compound & case & method & remark & energy of removal at the most favourable site found, using surface ligands where any are needed [eV] \\
\hline
initially bare m-ZrO₂(1̄11) after adsorption of 10.5 HBr/nm² & removal of one surface atom as ZrBr4(g), surface area of 1.33 nm² per cell & rev-vdW-DF2//r²SCAN+rVV10 & not checked against measurements; a rebuilt layer, which a real surface needn't reach; an upper bound & 2.33 \\